Q: What does phonons at Γ and the response to a field (r2SCAN+rVV10) give for ZnAg2SiTe4 in No. 82 (temperature: 300, bands: hse06, carriers: electrons, doping: 19)?
A: The zero-frequency dielectric constant ε(0) given to AMSET is 11.1 and the effective energy of the polar optical phonons is 21 meV.

Task: estimate the phonons at Γ and the response to a field (r2SCAN) result for BiCoTh in No. 216 (temperature: 900, bands: hse06, carriers: holes, doping: 19).
Answer: zero-frequency dielectric constant ε(0) given to AMSET 37.6 and effective energy of the polar optical phonons 20 meV

Q: What does phonons at Γ and the response to a field (r2SCAN) give for BiMg2BaSb in No. 156 (temperature: 300, bands: hse06, carriers: electrons, doping: 19)?
A: The zero-frequency dielectric constant ε(0) given to AMSET is 15.4 and the effective energy of the polar optical phonons is 19 meV.

Q: What does phonons at Γ and the response to a field (r2SCAN) give for ordered Sn0.5Ge0.5Te in No. 160?
A: The zero-frequency dielectric constant ε(0) given to AMSET is 24.4 and the effective energy of the polar optical phonons is 20 meV.